VASP (PBEsol, Makov-Payne) gives a fourfold-coordinated vacancy in HfO2 at Δμ(O) = −1 eV (remark: Fermi level 2 eV below the conduction edge) a defect formation energy of 4.55 eV.